Compound, Space group, Case, Method, Remark, E_surf [J/m^2], measured
(1 1 0)-oriented hafnium(IV) silicate surface, F-43m, film thickness 8.7 Å, GGA-PBEsol, -, 1.60, -
Co2AlSi2, P-3m1, "(0001) surface, 9.3 Å film", MACE-MPA-0 (machine-learned potential), -, 1.63, -
(1 0 0)-oriented ZrCo2Si2 surface, I4/mmm, film thickness 5.6 Å, GGA-PBEsol, -, 2.87, -
(1 1 0)-oriented gallium(III) antimonide surface, -, film thickness 4.4 Å, PBE+rVV10L, doubtful: it includes the strain energy of another functional's geometry, 0.48, -
(0 0 1)-oriented B20 rhodium monogermanide surface, -, film thickness 9.7 Å, GGA-PBE, doubtful: it includes the strain energy of another functional's geometry, 1.07, -
(0 1 0)-oriented Zn3CaO4 surface, Amm2, film thickness 11.8 Å, PBEsol+D3(BJ), doubtful: it includes the strain energy of another functional's geometry, 1.01, -
(1 0 0)-oriented delta-Ni3Nb surface, -, film thickness 4.3 Å, r²SCAN, doubtful: it includes the strain energy of another functional's geometry, 2.35, -
(10-10)-oriented wurtzite gallium monophosphide surface, -, film thickness 6.6 Å, PET-OMat-S (machine-learned potential), -, 0.63, "GaP (F-43m): surface energy 1.5 J/m² (single crystal, (110) face, indentation bend fracture)"
(0 1 0)-oriented In2Ga2Sr surface, Imm2, film thickness 4.9 Å, GGA-PBE, -, 0.51, -
(1 1 0)-oriented NiCoFe2 surface, P4/mmm, film thickness 6.2 Å, GGA-PBE, -, 1.95, -
(1 0 0)-oriented Cu2NI surface, C2, film thickness 4.7 Å, RPBE, -, 0.19, -
(1 0 0)-oriented ThCr2Si2-type Co2ScSi2 surface, -, film thickness 3.7 Å, SevenNet-0 (machine-learned potential), -, 1.90, -
BaSrZn2O2S2, Amm2, "(010) surface, 7.7 Å film", GGA-PBEsol, -, 0.78, -
Na5LiC6, Imm2, "(010) surface, 6.1 Å film", LDA, doubtful: it includes the strain energy of another functional's geometry, 0.47, -
(10-10)-oriented Sn3STe2 surface, P-3m1, film thickness 11.2 Å, LDA, doubtful: it includes the strain energy of another functional's geometry, 0.47, -
(0 1 0)-oriented FeB-type titanium monosilicide surface, -, film thickness 5.5 Å, GGA-PBE, -, 1.90, -